Calculated properties

HSE gives the (100) surface of Zn<sub>2</sub>SnSb<sub>2</sub> (I4cm) (thickness t = 4.2 Å) a calculated band gap of 0.0 eV.

OFR2 predicts that the (110) surface of Zn<sub>2</sub>ZrMg (P4/mmm) (thickness t = 10.9 Å) has a work function of 3.8 eV.

HSE predicts that a neutral vacant As site (site 1 of 6) in ordered In<sub>0.25</sub>Al<sub>0.75</sub>P<sub>0.25</sub>As<sub>0.75</sub> (P3m1) (48-atom host supercell, chemical potentials taken from the elemental phases) (remark: doubtful: it includes the strain energy of another functional's geometry) has a formation energy of 4.3 eV.

PBEsol+SOC gives L21 GaFe<sub>2</sub>Ti a density of states within about 0.2 eV of the Fermi level of 0.909 states/eV per atom, a largest spin moment on one atom of 0.665 μB and a largest orbital moment on one atom, in size of 0.042 μB.

HSE predicts that Pb5STe2Se2 (Imm2) (remark: doubtful: the cell and its end members may not have kept one structure) has an energy of mixing from Pb5SSe4 and Pb5STe4 in the Immm structure of 16.90 meV/atom.

rVV10 gives Co incorporated on the Fe sublattice (site 2 of 2) in Al<sub>4</sub>Fe<sub>8</sub>U (I4/mmm) (6.25% Co doping) (remark: doubtful) a density of states within about 0.4 eV of the Fermi level of 1.060 states/eV per atom, a spin polarisation near the Fermi level of -13.13 % and a largest spin moment on one atom of 1.725 μB.

PBEsol+SOC gives the (010) surface of USi (Pnma) (3.5 Å film) a density of states within about 0.2 eV of the Fermi level of 2.106 states/eV per atom, a largest spin moment on one atom of 2.508 μB and a largest orbital moment on one atom, in size of 1.335 μB.

GGA-PBEsol gives Cu<sub>4</sub>AgU (F-43m) (remark: not the ground state) a lattice constant a of 7.033 Å. In the lab, it shows a = 7.115 Å (AuBe5 type).

r²SCAN predicts that P incorporated on the Se sublattice (site 1 of 2) in ordered HgS<sub>0.25</sub>Se<sub>0.75</sub> (Pmm2) (sublattice concentration 1/12) has a calculated gap between filled and empty levels of 0.000 eV.

GGA-PBEsol predicts that a neutral vacant F site (site 3 of 3) in CoCuBaF<sub>6</sub> (C2) (27-atom host supercell) has a net spin moment of the cell of 11 μB and a largest spin moment on one atom of 2.736 μB.

GGA-PBEsol gives the (010) surface of IrY<sub>3</sub> (Pnma) (thickness t = 4.6 Å) a density of states within about 0.2 eV of the Fermi level of 0.693 states/eV per atom.

r2SCAN-L gives a neutral vacant Ta site (next to 4 Ir, 4 Rh and 4 Ta) in Rh<sub>2</sub>IrTa<sub>3</sub> (P4/mmm) (24-atom host supercell) a density of states within about 0.4 eV of the Fermi level of 0.757 states/eV per atom.

HSE predicts that the (11-20) surface of AuYSi (P6<sub>3</sub>mc) (thickness t = 8.5 Å) has a work function of 3.9 eV.

mBEEF predicts that ordered Ge<sub>0.5</sub>Si<sub>0.5</sub>O<sub>2</sub> (Cmmm) has a calculated widest gap near the Fermi level of 3.993 eV and a calculated gap between filled and empty levels of 3.993 eV.

r2SCAN+rVV10 gives the (11-20) surface of ordered Sn<sub>0.25</sub>Ge<sub>0.75</sub> (R-3) (thickness t = 10.3 Å) a density of states within about 0.2 eV of the Fermi level of 0.310 states/eV per atom.

r²SCAN predicts that the (100) surface of InRh<sub>3</sub> (Pmmn) (thickness t = 9.0 Å) has a density of states within about 0.2 eV of the Fermi level of 1.211 states/eV per atom.